DFT results

InNaSe (space group P4/mmm, no. 123) / DFT (PBE) / bulk modulus: 19 GPa
anatase-type SnO2 (space group I41/amd) / PBE0@PBE / theoretical band gap: 3.6 eV [expt.: SnO2 (phase not stated): band gap = 3.5 eV (approximate value, undoped n-type)]